According to r2SCAN+rVV10, an unsupported (111) nanosheet comprising 3 cationic layers of orthorhombic Pca21-Hf0.5Zr0.5O2 (polarization along the c axis, alternating Hf/Zr layers, OH⁻ added to the positive side and H⁺ to the negative side, 1 of each per 45 Å² surface cell) (remark: not checked against measurements; sensitive to the arrangement of H; the k-mesh can miss a band edge) has an ionization potential (IP) on the positive-polarization side of 6.57 eV, an E_vac − E_VBM at the negative polar surface of 6.15 eV, an electron affinity of the positive polar surface of 2.36 eV, an E_vac − E_CBM at the negative polar face of 1.93 eV and a calculated band-gap energy (counting any surface states) of 4.21 eV.
According to r2SCAN+rVV10, an unsupported (001) nanosheet comprising 6 cationic layers of orthorhombic Pca21-ZrO2 ([001] polar axis, 1×2 in-plane cell, 2 OH⁻ per 53 Å² cell bound to the positive side, each balanced by one H⁺ bound to the negative side) (remark: not checked against measurements; sensitive to the arrangement of H; the k-mesh can miss a band edge) has an ionization potential (IP) on the positive-polarization side of 6.80 eV, an E_vac − E_VBM at the negative polar surface of 5.89 eV, an electron affinity of the positive polar surface of 2.66 eV, an E_vac − E_CBM at the negative polar face of 1.74 eV and a calculated band-gap energy (counting any surface states) of 4.14 eV.
According to r2SCAN+rVV10, a free-standing (011) slab of monoclinic (P21/c) HfO2 with 8 cation layers (after replacement of 3 O with 3 NH per 37 Å² on each of the two surfaces) (remark: not checked against measurements; sensitive to the arrangement of H; the k-mesh can miss a band edge) has a mean ionization potential (IP) of the top and bottom surfaces of 5.38 eV, an EA (average of both surfaces) of 1.38 eV and a calculated band-gap energy (counting any surface states) of 4.01 eV.
According to HSE06 on r2SCAN+rVV10 geometries, a free-standing (101)-oriented anatase TiO2 film (I41/amd, 5 cation layers thick) (clean surface) (remark: this method missed its lab check; the k-mesh can miss a band edge) has an ionization energy from the bulk VBM averaged over both surfaces of 8.47 eV.